Q: What does DD-PBE0 on HSE06 geometries give for an Al substitutional on Si complexed with an Al substitutional on Si (Al_Si–Al_Si) in β-Si3N4 (charge -1, spin 1/2, about Cs symmetry, nucleus: Si with 4 N at 1.69 to 1.75 Å, 4.4 Å from the atom with the most spin, mean of 2 alike)?
A: The Voronoi spin population of the atom is 0.000 electrons.

Task: estimate the r2SCAN on HSE06 geometries result for an interstitial Rh atom (Rh_i) in monoclinic HfO2 in P21/c (charge 0, spin 1/2, about C1 symmetry, nucleus: O with 3 Hf at 2.10 to 2.14 Å and 1 Rh at 2.22 Å, 2.22 Å from the atom with the most spin) (remark: this charge is never the stable one).
Answer: Voronoi spin population of the atom 0.060 electrons